Simulation summary

MACE-MPA-0 (machine-learned potential) predicts that trigonal AuPdSb2 [P-3m1, no. 164] (remark: without LO-TO splitting) has a highest optical phonon frequency at Γ of 150 cm-1.
BEEF-vdW gives cubic NbRb3Te4 [I-43m, no. 217] an orientationally averaged effective hole mass (harmonic average) of 0.922 m0, an elastic tensor component C11 of 22.43 GPa, an elastic tensor component C12 of 3.84 GPa and an elastic tensor component C44 of -2.57 GPa.
v2-sregTM gives RbCrVCl6 [P-31c] a magnetic moment of 0.67 μ_B/atom.
r²SCAN gives tetragonal AlNaGeSe4 [I-4, no. 82] a volume per atom of 27.1 Å³/atom.
rigid-ion Morse (force field) predicts that Sr2CaSn3O9 [Pm] has a Hill-averaged shear modulus G_H of 86.62 GPa, a VRH Young's modulus of 218.5 GPa, a ν_VRH of 0.261, a longitudinal wave speed c_L in a polycrystal of 6.641 km s⁻¹, a transverse elastic wave velocity in the polycrystal of 3.774 km s⁻¹ and a Debye characteristic temperature from elastic data of 530.9 K.
evGW@r²SCAN predicts that monoclinic C4H4O2 [P2_1, no. 4] (under biaxial strain of +1% in the (001) plane) has a computed direct band gap of 8.028 eV.
LAK gives tetragonal Al4CuNi5 [P4/mmm, no. 123] (remark: doubtful) a N(E) within ~0.2 eV of E_F of 0.493 states/eV per atom.
PBEsol predicts that monoclinic CoAuNa2O4 [Pm, no. 6] (at 8 gigapascals) has a magnetic moment of 0.00 μ_B/atom.